Within PBEsol on r²SCAN+rVV10 geometries, a polar o-phase (Pca21) HfO2 (001) film with 6 layers of metal ions and vacuum on both sides (polar axis c, 1×2 cell, with 2 × (OH⁻ added on the positive face and H⁺ added on the negative face), doped with 1 Nb for Hf and 1 N for O per 52 Å² cell, dopants in the outermost cation layer at the polarization's positive face) (remark: not checked against measurements; includes a lasting rearrangement of the host) is found to have a solution energy (taking up monoclinic NbON and giving off monoclinic HfO2) of -0.550 eV per Nb.